DFT results

hydroxylated (0001) slab of wurtzite ZnO (bridging OH: 5.6 nm⁻²), surface Zn atom (bonded to 5 O; 1.1 Å below the surface's top heavy atom; one of 6 alike) by HSE06 ΔSCF on r2SCAN+rVV10 geometries (remark: the slab has an unscreened polarization field; its calibration, in a metal, may not carry over) → core-level Zn 2p3/2 binding energy (from the vacuum level, calibrated to one measured line) 1024.61 eV
clean surface of InGaZnO₄ in the amorphous phase, surface Zn atom (bonded to 3 O, and to F of the adsorbate; 1.7 Å below the adsorbate-free surface's top heavy atom) beside reacted CF2 (split into CF (on Ga and O) and F (on Ga and Zn)), surface coverage 0.86 nm⁻² by PBEsol ΔSCF on r2SCAN+rVV10 geometries (remark: its lab check passed, but had no case like this; one small patch, and a learned potential made the glass; its calibration, in a metal, may not carry over; other products may be lower) → core-level Zn 2p3/2 binding energy (from the vacuum level of the adsorbate-free surface, calibrated to one measured line) 1027.45 eV